a free-standing (-101) film of 8 cation layers cut from monoclinic (P21/c) Hf0.5Zr0.5O2, Hf and Zr in alternate planes, 1×2 cell, bare | r2SCAN+rVV10 (remark: not checked against measurements; the k-mesh can miss a band edge) | bulk-referenced electron affinity (average of the two surfaces): 2.43 eV
M-phase (P21/c) ZrO2 (111) film with 10 layers of metal ions and vacuum on both sides, nothing adsorbed on either face | one-shot HSE06 on r2SCAN+rVV10 orbitals and geometries (remark: not checked against measurements; the k-mesh can miss a band edge) | bulk-referenced electron affinity (average of the two surfaces): 2.66 eV
a free-standing (100) film of 6 cation layers cut from polar orthorhombic (Pca21) HfO2, polar axis c, with 1 × (O replaced by 2 F) on each face per 25 Å² cell | r2SCAN+rVV10 (remark: not checked against measurements; the k-mesh can miss a band edge) | bulk-referenced electron affinity (average of the two surfaces): 3.31 eV
a free-standing (100) film of 6 cation layers cut from rutile (P42/mnm) TiO2, 2×2 cell, with 3 HCl taken up on each face per 54 Å² cell | one-shot HSE06 on r2SCAN+rVV10 orbitals and geometries (remark: not checked against measurements; sensitive to the arrangement of H; one-shot gaps come out too wide in this compound; the k-mesh can miss a band edge) | electron affinity χ referenced to the bulk CBM on the side with the higher vacuum level: 5.02 eV | Eea relative to the bulk conduction-band edge (face with the lower vacuum energy): 4.95 eV
free-standing fluorite (Fm-3m) CeO2(110) slab with 4 cation layers, nothing adsorbed on either face | one-shot HSE06 on r2SCAN+rVV10 orbitals and geometries (remark: not checked against measurements; one-shot gaps come out too wide in this compound; the k-mesh can miss a band edge) | bulk-referenced electron affinity (average of the two surfaces): 1.64 eV
free-standing rutile (P42/mnm) SnO2(110) slab with 4 cation layers, under -2% biaxial strain, clean surfaces | one-shot HSE06 on r2SCAN+rVV10 orbitals and geometries (remark: not checked against measurements; a one-shot gap may be too wide; the k-mesh can miss a band edge) | bulk-referenced electron affinity (average of the two surfaces): 6.22 eV
free-standing (110) film of 7 cation layers cut from zinc blende (F-43m) GaN, indexing cell: 4.5 × 4.5 × 4.5 Å, adsorbates: none | one-shot HSE06 on r2SCAN+rVV10 orbitals and geometries (remark: not checked against measurements; the k-mesh can miss a band edge) | bulk-referenced electron affinity (average of the two surfaces): 3.75 eV
a free-standing (210) film of 11 cation layers cut from rock salt (Fm-3m) MgO, bare | one-shot HSE06 on r2SCAN+rVV10 orbitals and geometries (remark: not checked against measurements; the k-mesh can miss a band edge) | bulk-referenced electron affinity (average of the two surfaces): -0.14 eV